DFT results

In2ScGaO6 (space group R3) | LDA (remark: doubtful: it includes the strain energy of another functional's geometry) | alloy formation enthalpy from the R3c parent compounds InScO3 and InGaO3 2.666 meV/atom